Computed values

Formula & Space group & System & Method & Remark & Result \\
\hline
SiO$_{2}$(101) surface (α-cristobalite) bearing 4.9 OH/nm² as single silanols & - & reaction O-SiH2(NEt2)* → O-SiH3* + EtN=CHMe (β-hydride elimination; following O-H* + SiH2(NEt2)2 → O-SiH2(NEt2)* + HNEt2; the grafted Si is bonded to one O of the surface), cell cross-section 1.63 nm² parallel to the surface & r²SCAN+rVV10 & not checked against measurements; a lower path may exist & activation barrier 2.75 eV; reverse barrier (from the adsorbed products) 1.36 eV \\
EI fragmentation Rh(CO)$_{4}$ + e⁻ → [CO]⁺ + Rh(CO)$_{3}$ + 2e⁻ (gas phase) & - & - & ωB97M-V//ωB97X-D3(BJ) & not checked against measurements & thermochemical threshold energy at 0 K 15.04 eV \\
the gas-phase dissociative electron attachment e⁻ + MoO2Cl2(OH2) → MoO2Cl2⁻ + H2O & - & - & PBE0-D3(BJ)//ωB97X-D3(BJ) & not checked against measurements & thermochemical threshold energy at 0 K -2.30 eV \\
Pt$_{3}$Ta & Pmmn, No. 59 & r²SCAN meta-GGA geometry, axes labelled b, c, a from longest to shortest & PBEsol & - & mean Fermi velocity 4.17 ×10⁵ m/s \\
amorphous Si$_{3}$N$_{4}$ with 4.3×10¹⁴ cm⁻² NH$_{2}$ and 4.3×10¹⁴ cm⁻² NH & - & butylsilane adsorbed, cell footprint 1.16 nm² & rev-vdW-DF2//r²SCAN+rVV10 & not checked against measurements; one patch of a glass that a learned potential made; the slab has a lower form & molecular adsorption energy (negative if bound) -0.60 eV \\
amorphous Ta2O5 with 4.7 OH per nm² & - & C atom (in C6H18N3Ti; bonded to 3 H and N; one of 6 alike) of the adsorbed product of the step O-H* + Ti(NMe2)4 → O-Ti(NMe2)3* + HNMe2, coverage 0.79 per nm² & r²SCAN ΔSCF on r²SCAN+rVV10 geometries & not checked against measurements; one small patch, and a learned potential made the glass; the surface is metastable, as it has a lower form; the product may have lower forms & core-level C 1s binding-energy shift (relative to C bonded to 3 H and N in gaseous Ti(NMe2)4) -0.85 eV; initial-state part of the C 1s shift (relative to C bonded to 3 H and N in gaseous Ti(NMe2)4) 0.11 eV; final-state (screening) part of the C 1s shift (relative to C bonded to 3 H and N in gaseous Ti(NMe2)4) -0.96 eV \\
surface-hydroxylated m-HfO$_{2}$($\bar{1}$11) (2.3 OH_t and 2.3 OH_br per nm²) & - & surface O atom (bonded to 2 Hf, and to Hf of the adsorbate; 0.6 Å below the adsorbate-free surface's top heavy atom) beside the adsorbed product of the step O-H* + O-HfCl3* → (O)2HfCl2* + HCl (earlier: HfCl4 binds at O-H and loses Cl as HCl), adsorbed at an areal density of 0.76/nm² & HSE06 ΔSCF on r²SCAN+rVV10 geometries & its lab check passed, but had no case like this; the product may have lower forms & core-level O 1s binding energy (from the vacuum level of the adsorbate-free surface, calibrated to one measured line) 535.78 eV; core-level O 1s binding-energy shift (relative to the substrate's own line) 0.58 eV \\
polar orthorhombic (Pca21) HfO2 with Sc on 6.25% of the cation sites and compensating vacancies on 1.56% of the O sites & - & (001) film at +1% biaxial strain, one quasi-random Hf30Sc2O63 cell & LDA & not checked against measurements & mean static permittivity (at fixed strain) 21.8; static permittivity normal to the film (at fixed strain) 21.9; mean optical permittivity 5.12; static permittivity along the long axis a (at fixed strain) 19.5; static permittivity along b (at fixed strain) 24.0; static permittivity along the polar axis c (at fixed strain) 21.9 \\
gas-phase dissociative electron attachment e⁻ + ZrCpCl3 → ZrCpCl2⁻ + Cl & - & - & PBE0-D3(BJ)//ωB97X-D3(BJ) & not checked against measurements; a ground state's spin is unsure & thermochemical threshold energy at 0 K 3.71 eV \\
amorphous oxide with a metal composition of In:Ga:Zn = 5:1:3 & - & O atom (bonded to 1 In, 1 Ga and 1 Zn; 2.71 Å from the defect) at interstitial H (charge -1; as H on metal; nearest metals Zn at 1.7 Å, In at 1.8 Å, Zn at 2.6 Å, Zn at 3.1 Å and Ga at 3.2 Å) & HSE06 on r²SCAN geometries & such values missed their lab check; a learned potential made the glass; usually not the lowest form at this charge & quadrupole coupling C_Q of ¹⁷O 3.82 MHz \\
freestanding HfO$_{2}$ membrane with ($\bar{1}$11) faces and 6 cation layers, derived from the monoclinic P21/c polymorph & - & bare, doped with 1 La for Hf and 1 F for O per 44 Å² cell, dopants in the outermost cation layer & r²SCAN+rVV10 & not checked against measurements & solution energy (taking up hexagonal La2O3 and HF and giving off monoclinic HfO2 and H2O) -2.507 eV per La; change on doping in the vacuum-level step (face near the dopants minus far face) -0.99 eV \\
zinc and hafnium co-doped AlN, rocksalt phase, at 16.7% and 16.7% of the cation sites, respectively & - & stress-free, Al$_{32}$Zn$_{8}$Hf$_{8}$N$_{48}$ SQS supercell, one configuration & HSE06 on r²SCAN+rVV10 geometries & not checked against measurements & highest filled level relative to the wurtzite phase's (aligned at the anions) 0.15 eV; lowest empty level relative to the wurtzite phase's (aligned at the anions) -0.24 eV \\
HfO$_{2}$ (Pca2₁) doped with Si at 6.25% of the cation sublattice & - & biaxially strained (+1%) (111) film, single Hf$_{30}$Si$_{2}$O$_{64}$ SQS, coherent polarization reversal, O-crossing path through Pbcm (cation planes traversed) & r²SCAN & not checked against measurements & switching barrier 216.9 meV per formula unit; energy of the reversed state relative to the start, with the dopants left in place 3.2 meV per formula unit; spontaneous polarization (half the charge switched along c) 86.3 μC/cm² \\
reaction SiF(OH)$_{3}$(g) → Si(OH)$_{3}$(g) + F(g) & - & - & r²SCAN-D4//ωB97X-D3(BJ) & not checked against measurements & bond dissociation energy at 0 K 6.85 eV \\
homogeneous gas reaction in which SiHCl$_{3}$ and BCl$_{3}$ swap ligands to yield SiCl$_{4}$ and BHCl$_{2}$ & - & - & transition-state theory with Eckart tunneling on ωB97M-V//ωB97X-D3(BJ) & not checked against measurements & log10 of the rate constant in cm³ molecule⁻¹ s⁻¹ (100 °C, high-pressure limit) -31.3; log10 of the rate constant in cm³ molecule⁻¹ s⁻¹ (200 °C, high-pressure limit) -27.8; log10 of the rate constant in cm³ molecule⁻¹ s⁻¹ (300 °C, high-pressure limit) -25.5; log10 of the rate constant in cm³ molecule⁻¹ s⁻¹ (400 °C, high-pressure limit) -23.8 \\
gas-phase dissociative electron attachment e⁻ + SiBr(OMe)3 → SiBr(OMe)2 + OCH3⁻ & - & - & PBE0-D3(BJ)//ωB97X-D3(BJ) & not checked against measurements & thermochemical threshold energy at 0 K 3.49 eV \\
amorphous oxide with a metal composition of In:Ga:Zn = 4:2:3 & - & O atom (bonded to 4 In; 3.17 Å from the defect) at an O vacancy holding two H (charge +2; as one H on metal and a hydroxyl; the missing O was bonded to 3 In; nearest metals In at 2.0 Å, In at 2.2 Å, In at 2.2 Å, Ga at 3.0 Å and Zn at 3.1 Å) & r²SCAN & not checked against measurements; a learned potential made the glass; without the cell's charged background, about 0.2 eV higher per unit of positive charge; with the core hole its sign may differ & initial-state O 1s binding-energy shift (relative to its element's mean in the defect-free film) -0.13 eV; initial-state O 1s binding-energy shift (relative to the same atom without the defect) 0.31 eV \\
adsorbed CO$_{2}$ on the hydroxylated ($\bar{1}$11) surface of monoclinic ZrO$_{2}$, with 4.5 bridging OH groups per nm² & - & molecularly adsorbed at 0.75 per nm² & r²SCAN+rVV10 & a bond of the surface opens & net Bader charge on the adsorbate -0.22 e; vacuum level shift on adsorption 0.40 eV \\
pair of neutral P and S atoms in vacuum & - & lowest electronic state identified & scalar-relativistic r²SCAN & - & energy of the next electron configuration found above the lowest (0.9 Å apart) 0.94 eV \\
the gas-phase reaction SiH2Et2 → SiHEt2 + H & - & - & a collision-limit estimate on r²SCAN-D4//PBE0-D3(BJ) & not checked against measurements & log10 of an upper bound on the high-pressure rate constant in s⁻¹ (200 °C) -23.9; log10 of an upper bound on the high-pressure rate constant in s⁻¹ (300 °C) -16.7; log10 of an upper bound on the high-pressure rate constant in s⁻¹ (400 °C) -11.7 \\
AlSb & F-43m & Ta on Al's site, in the growth that favours it most, with chemical potentials relative to the elements of -0.37 eV for Ta and -0.36 eV for Al & r²SCAN+rVV10 with HSE06 band edges & not checked against measurements & formation energy with Fermi level at valence band top (charge +2) 2.41 eV; formation energy with Fermi level at valence band top (charge +1) 2.50 eV; formation energy with Fermi level at valence band top (charge 0) 2.95 eV; formation energy with Fermi level at valence band top (charge -1) 4.60 eV; formation energy with Fermi level at valence band top (charge -2) 6.31 eV; formation energy with Fermi level in mid gap 2.95 eV \\
electron-induced dipolar dissociation of gaseous HOI into OH⁻ and I⁺ & - & - & CCSD(T)//ωB97X-D3(BJ) & not checked against measurements & thermochemical threshold energy at 0 K 10.49 eV \\
Pt(111) with 0.9 F per nm² on its terrace & - & etch step *PtF + *F → PtF2(g) (the Pt is an adatom, and takes F from the terrace), 1.07 nm² cell & RPBE//r²SCAN+rVV10 & not checked against measurements; its electronic state is in doubt; the open-shell product is less sure; the product is barely a minimum & desorption energy of the gaseous product 1.61 eV \\
silicon (100) surface (2×1) whose dimers each carry one hydrogen atom and one OH group, with all the groups on the same side of the row & - & C atom (in a molecule with no bond to the surface; bonded to 2 O and C) of intact adsorbed acetic acid, adsorbed at an areal density of 0.85/nm² & r²SCAN on r²SCAN+rVV10 geometries & at best metastable, as a reacted form is lower & Bader charge of C (ground state) 1.64 e \\